DFT results

Si(100)-p(2×2) (clean, buckled dimers), surface Si atom (bonded to 3 Si, and to C of the adsorbate; 0.4 Å below the adsorbate-free surface's top heavy atom; one of 2 alike) beside intact adsorbed CH2, adsorption density 0.85 nm⁻² / HSE06 ΔSCF on r2SCAN+rVV10 geometries / core-level Si 2p3/2 binding energy (from the vacuum level of the adsorbate-free surface, calibrated to one measured line): 104.10 eV / core-level Si 2p3/2 binding-energy shift (relative to the substrate's own line): -0.19 eV
a-SiO2 with CH3 bonded to surface Si at 4.1 groups/nm², surface Si atom (bonded to 3 O, and to O of the adsorbate; 2.0 Å below the adsorbate-free surface's top heavy atom) beside reacted 2,2,6,6-tetramethyl-3,5-heptanedione (enol) (turned into C12H23O2 (with CH3 from the slab, on Si)), adsorption density 0.34 nm⁻² / HSE06 ΔSCF on r2SCAN+rVV10 geometries (remark: its lab check passed, but had no case like this; one small patch, and a learned potential made the glass; other products may be lower) / core-level Si 2p3/2 binding energy (from the vacuum level of the adsorbate-free surface, calibrated to one measured line): 108.01 eV / core-level Si 2p3/2 binding-energy shift (relative to the substrate's own line): -0.10 eV